First-principles data

PBEsol with a finer k-mesh on r²SCAN+rVV10 geometries run on short-circuited CoSi2(001)/Hf0.5Zr0.5O2(001)/CoSi2(001) capacitor with a ferroelectric Pca2_1 film and Si-terminated electrodes, 8 cation planes thick, ordered alloy, fluorite-type CoSi2 strained to fit the film, abrupt single-domain model, polarization counted from cubic fluorite, with 1/2 O removed for each outermost cation at its top interface, polarized away from the top interface (remark: not checked against measurements; the electrode is strained by up to 5.1%; includes any change in the interface's reconstruction) finished: relative formation energy ΔEf (stoichiometric interface as zero, O2 reservoir at 0 K, uncorrected) = 4.21 eV per O removed
LDA on r²SCAN+rVV10 geometries run on polar Pca2_1 ZrO2(111) slab between the (0001) faces of two ruthenium electrodes shorted together, 6 cation planes thick, hcp Ru strained to fit the film, abrupt single-domain model, polarization counted from cubic fluorite, with 1/2 O removed for each outermost cation at its top interface, polarized away from the top interface (remark: not checked against measurements; includes any change in the interface's reconstruction) finished: relative formation energy ΔEf (stoichiometric interface as zero, O2 reservoir at 0 K, uncorrected) = 4.05 eV per O removed